Simulation summary

We ran transition-state theory on r2SCAN+rVV10 on the reaction [C4H10O3P]H* + Hf(NMe2)4 → [C4H10O3P]Hf(NMe2)3* + HNMe2 (Hf(NMe2)4 = tetrakis(dimethylamido)hafnium) at a full inhibitor layer of butylphosphonic acid (bound by BuPO3H2 + OH* → PC4H10O3* + H2O; 4.5 per nm²), less one molecule per cell, on hydroxylated (1̄11) surface of monoclinic ZrO₂, with 4.5 bridging OH groups per nm² (1.33 nm² periodic slab, gas held at 10 Pa) (remark: not checked against measurements; the reference layer relaxed to a lower form; the top may be a constrained point on the way into the layer; with estimated vibrations) and found that its Arrhenius activation energy of the reaction from the adsorbed state at 250 °C is 0.05 eV, its log10 of the first-order pre-exponential factor for reaction of the adsorbed species in s⁻¹ at 250 °C is 11.1, its log10 of the rate constant from the adsorbed state in s⁻¹ at 250 °C is 10.6 and its lg of the reactive collision probability at the surface at 250 °C is -1.6.

We ran transition-state theory on HSE06-D3(BJ)//r2SCAN+rVV10 on the reaction O-H* + Al(iBu)3 → O-Al(iBu)2* + isobutane (Al(iBu)3 = triisobutylaluminium) at a full inhibitor layer of (dimethylamino)trimethylsilane (bound by SiMe3(NMe2) + H* → SiC3H9* + C2H7N; 2.8 per nm²), less one molecule per cell, on non-crystalline SiO₂ with 4.1 surface OH groups per square nanometer (1.45 nm² periodic slab, gas held at 10 Pa) (remark: not checked against measurements; one patch of a glass that a learned potential made; the slab has a lower form; with estimated vibrations) and found that its Arrhenius activation energy of the reaction from the adsorbed state at 250 °C is 0.70 eV, its log10 of the rate constant from the adsorbed state in s⁻¹ at 250 °C is 6.3, its log10 of the reverse rate constant in s⁻¹ at 250 °C is -10.3, its kB T² d ln k_des/dT for the gaseous product at 250 °C is 0.30 eV, its base-10 logarithm of the product desorption rate constant in s⁻¹ at 250 °C is 12.4 and its lg of the reactive collision probability at the surface at 250 °C is -4.4.

We ran transition-state theory on optB88-vdW//r2SCAN+rVV10 on the reaction MoOCl(μ-O)* + H2 → MoHO(μ-O)* + HCl on Si(100)-(2×1), with one H on each dimer atom, carrying the product of Si-H* + MoO2Cl2 → Si-MoO2Cl* + HCl (with one of its O inserted into a bond of the surface) (1.18 nm² periodic slab, gas held at 10 Pa) (remark: not checked against measurements; a barrierless path may exist; a lower path may exist; a spin crossing wasn't calculated; the precursor's own reaction is doubtful) and found that its Arrhenius activation energy of the reaction from the adsorbed state at 250 °C is 1.38 eV, its log10 of the rate constant from the adsorbed state in s⁻¹ at 250 °C is 0.3 and its log10 of the reverse rate constant in s⁻¹ at 250 °C is 11.2.

We ran transition-state theory on r2SCAN+rVV10 on the reaction Hf(OtBu)4 → Hf(OtBu)3* + OtBu* (Hf(OtBu)4 = tetrakis(tert-butoxo)hafnium) on clean a-HfO₂ surface (1.19 nm² periodic slab, gas held at 10 Pa) (remark: this method missed its lab check on sticking probabilities; crowded by its periodic images; one patch of a glass that a learned potential made) and found that its Arrhenius activation energy of the reaction from the adsorbed state at 250 °C is 0.47 eV, its log10 of the first-order pre-exponential factor for reaction of the adsorbed species in s⁻¹ at 250 °C is 12.5, its log10 of the rate constant from the adsorbed state in s⁻¹ at 250 °C is 7.9, its log10 of the reverse rate constant in s⁻¹ at 250 °C is 7.1 and its log10 of forward reaction events per site per second at 250 °C, disregarding the reverse reaction is 4.0.

We ran transition-state theory on r2SCAN+rVV10 on the reaction MoCl5 → MoCl4* + Cl* at a full inhibitor layer of 1,3-diisopropylimidazol-2-ylidene (bound by IiPr → C9H15N2* + ½ H2; 1.7 per nm²), less one molecule per cell, on clean (100) surface of TiN (1.78 nm² periodic slab, gas held at 10 Pa) (remark: not checked against measurements; its electronic state is in doubt; with estimated vibrations) and found that its Arrhenius activation energy of the reaction from the adsorbed state at 400 °C is 0.92 eV, its log10 of the first-order pre-exponential factor for reaction of the adsorbed species in s⁻¹ at 400 °C is 13.2, its log10 of the rate constant from the adsorbed state in s⁻¹ at 400 °C is 6.4, its log10 of the reverse rate constant in s⁻¹ at 400 °C is 5.6 and its log10 of forward reaction events per site per second at 400 °C, disregarding the reverse reaction is 4.1.

When the reaction C8H17S* + H2 → OctSH + H* at a full inhibitor layer of 1-octanethiol (bound by OctSH + OH* → C8H17S* + H2O; 4.5 per nm²) on non-crystalline Al₂O₃ with 7.2 surface OH groups per square nanometer (1.11 nm² periodic slab, gas held at 10 Pa) is calculated with transition-state theory on optB88-vdW//r2SCAN+rVV10 (remark: r2SCAN+rVV10 missed its lab check on layers' densities and losses; one patch of a glass that a learned potential made; the slab has a lower form), the Arrhenius activation energy of the reaction from the adsorbed state at 250 °C is 1.47 eV, the log10 of the rate constant from the adsorbed state in s⁻¹ at 250 °C is -2.7, the log10 of the reverse rate constant in s⁻¹ at 250 °C is 6.0, the kB T² d ln k_des/dT for the gaseous product at 250 °C is 1.22 eV, the base-10 logarithm of the product desorption rate constant in s⁻¹ at 250 °C is 7.6 and the lg of the reactive collision probability at the surface at 250 °C is -16.8.

We ran transition-state theory on optB88-vdW//r2SCAN+rVV10 on the reaction Ir(MeCp)(chd) → C12H14Ir* + H* (by C-H scission; Ir(MeCp)(chd) = (1,3-cyclohexadiene)(methylcyclopentadienyl)iridium) at a full inhibitor layer of aniline (bound by aniline → C6H6N* + ½ H2; 5.4 per nm²) on clean (111) facet of Cu (1.48 nm² periodic slab, gas held at 10 Pa) (remark: not checked against measurements; a surface atom is drawn up, over an unknown barrier; from a constrained structure, not a true saddle; with estimated vibrations) and found that its Arrhenius activation energy of the reaction from the adsorbed state at 250 °C is 2.62 eV, its log10 of the rate constant from the adsorbed state in s⁻¹ at 250 °C is -11.7 and its lg of the reactive collision probability at the surface at 250 °C is -24.8.

When the reaction [C6H5O3P]H* + MoCl5 → [C6H5O3P]MoCl4* + HCl at a full inhibitor layer of phenylphosphonic acid (bound by PhPO3H2 → PC6H6O3* + ½ H2; 2.0 per nm²) on clean (110) facet of W (1.48 nm² periodic slab, gas held at 10 Pa) is calculated with transition-state theory on optB88-vdW//r2SCAN+rVV10 (remark: not checked against measurements; the adsorbed precursor is ionized, so this holds only at about one per cell; with estimated vibrations), the Arrhenius activation energy of the reaction from the adsorbed state at 400 °C is 0.59 eV and the log10 of the rate constant from the adsorbed state in s⁻¹ at 400 °C is 7.0.

We ran transition-state theory on HSE06-D3(BJ)//r2SCAN+rVV10 on the reaction MoO2(acac)2 → MoO2(acac)* + acac* (MoO2(acac)2 = bis(acetylacetonato)dioxomolybdenum) on a-WO₃ surface (4.1 OH nm⁻²) representing the native oxide of tungsten (1.46 nm² periodic slab, gas held at 10 Pa) (remark: r2SCAN+rVV10 missed its lab check on sticking probabilities; a higher saddle may lie on the way; an approximate top, which may be no true saddle; one patch of a glass that a learned potential made; with estimated vibrations) and found that its Arrhenius activation energy of the reaction from the adsorbed state at 250 °C is 0.78 eV, its log10 of the rate constant from the adsorbed state in s⁻¹ at 250 °C is 4.8, its log10 of the reverse rate constant in s⁻¹ at 250 °C is 3.8 and its log10 of forward reaction events per site per second at 250 °C, disregarding the reverse reaction is 2.8.

We ran transition-state theory on rev-vdW-DF2//r2SCAN+rVV10 on the reaction MoF6 → MoF4* + F* + F* at a full inhibitor layer of butanal (bound by butanal → C4H7O* + ½ H2; 5.9 per nm²) on clean (110) facet of Mo (1.54 nm² periodic slab, gas held at 10 Pa) (remark: not checked against measurements; each molecule is taken to wait as the bound ion; from a constrained structure, not a true saddle; the adsorbed precursor is ionized, so this holds only at about one per cell; the inhibitors move aside, over an unknown barrier; the top may be a constrained point on the way into the layer; with estimated vibrations) and found that its Arrhenius activation energy of the reaction from the adsorbed state at 400 °C is 2.04 eV and its log10 of the rate constant from the adsorbed state in s⁻¹ at 400 °C is -3.1.

When the reaction Ru(tmm)(CO)3 → Ru(tmm)(CO)2* + CO (Ru(tmm)(CO)3 = tricarbonyl(trimethylenemethane)ruthenium) at a full inhibitor layer of aniline (bound by aniline + OH* → C6H6N* + H2O; 2.7 per nm²), less one molecule per cell, on amorphous MoO₃, OH coverage 4.1 nm⁻² (native MoOx model) (1.46 nm² periodic slab, gas held at 10 Pa) is calculated with transition-state theory on rev-vdW-DF2//r2SCAN+rVV10 (remark: not checked against measurements; from a constrained structure, not a true saddle; one patch of a glass that a learned potential made; with estimated vibrations), the Arrhenius activation energy of the reaction from the adsorbed state at 250 °C is 1.97 eV, the log10 of the rate constant from the adsorbed state in s⁻¹ at 250 °C is -5.0 and the lg of the reactive collision probability at the surface at 250 °C is -15.3.

When the reaction HfCp(NMe2)3 → C11H22HfN3* + H* (by C-H scission; HfCp(NMe2)3 = (cyclopentadienyl)tris(dimethylamido)hafnium) on bare NiSi(010), in the setting Pnma, whose b is the shortest axis (1.13 nm² cell, gas at 10 Pa) is calculated with transition-state theory on optB88-vdW//r2SCAN+rVV10 (remark: r2SCAN+rVV10 missed its lab check on sticking probabilities; crowded by its periodic images; the slab has a lower form), the Arrhenius activation energy of the reaction from the adsorbed state at 250 °C is 1.27 eV, the log10 of the rate constant from the adsorbed state in s⁻¹ at 250 °C is -1.2, the log10 of the reverse rate constant in s⁻¹ at 250 °C is 8.6 and the lg of the reactive collision probability at the surface at 250 °C is -6.3.